At the r²SCAN level, Janus SnSSe shows a calculated smallest direct gap of 1.770 eV.
At the EAM (force field) level, B2 NiAl (under uniaxial strain of -1% in the [111] direction) shows a lowest optical phonon at the zone centre (negative if imaginary) of 271.6 cm⁻¹.
At the GGA-PBE level, hexagonal Al$_{2}$H$_{3}$P$_{3}$O$_{9}$ [#176] (remark: doubtful) shows a hole mass (harmonic mean over directions) of 6.361 m_e.
According to r²SCAN, tetragonal Sr$_{3}$ZrTi$_{2}$O$_{9}$ [#123] (-1% (110) biaxial strain) has a lattice constant a of 4.005 Å, a lattice constant c of 11.82 Å, a density of 5.203 g/cm³, a mean distance to the nearest neighbour of 2.120 Å, a shortest distance from Ti to its first shell of neighbours of 1.900 Å and a longest distance from Ti to its first shell of neighbours of 2.002 Å.
At the HSE06@PBE level, trigonal InGaSSe [#156] (+2.4% (0001) biaxial strain) shows a calculated smallest direct gap of 0.487 eV.
According to GGA-PBE, orthorhombic Dy$_{6}$Ni$_{2}$Sn [#71] has a lattice constant a of 9.257 Å, a lattice constant b of 9.711 Å and a lattice constant c of 10.16 Å.
According to r²SCAN, FeCo2 [P-3m1] (remark: doubtful: it includes the strain energy of another functional's geometry) has a formation energy of 0.0 eV per atom.
According to GGA-PBE, cubic Mn$_{3}$NiN [#221] (under uniaxial strain of -1.5% in the [001] direction) has a net magnetic moment of 1.4 μB per atom.
According to GGA-PBE, orthorhombic YSc$_{2}$N$_{3}$ [#63] (under uniaxial strain of -2.25% in the [010] direction) has a lowest optical phonon at the zone centre (negative if imaginary) of -75.32 cm⁻¹.
In experiments on Al2Cu (Al2Cu type, I4/mcm) at ambient pressure, the band gap is 0 eV (a metal, no gap). At the GGA-PBEsol level, θ-Al2Cu [I4/mcm] (at 6 GPa) shows a calculated band gap of 0.0 eV.
At the SevenNet-l3i5 (machine-learned potential) level, orthorhombic TiPtSi [#22] shows a volume of 15 Å³ per atom.
According to GGA-PBE, rhombohedral NaLiTa$_{2}$O$_{6}$ [#155] (under uniaxial strain of +1.5% in the [1-100] direction) has a mean transverse strain of -0.305 %.
According to LDA, hexagonal TaWTe$_{4}$ [#187] has a density of states within about 0.2 eV of the Fermi level of 0.527 states/eV per atom.
At the GGA-PBEsol level, orthorhombic Pt$_{2}$NiAg$_{2}$Cu$_{7}$ [#47] (-2.4% (001) biaxial strain) shows a volume of 13 Å³ per atom.
When GaInO3 (β-Ga2O3 type, C2/m) is measured, the band gap is 3.3 eV (approximate). According to r²SCAN, rhombohedral GaInO$_{3}$ [#167] has a calculated band gap of 1.8 eV.
At the LDA (VWN) level, trigonal ScGe$_{2}$SbTe$_{5}$ [#156] (+3% (0001) biaxial strain) shows a calculated smallest direct gap of 0.382 eV.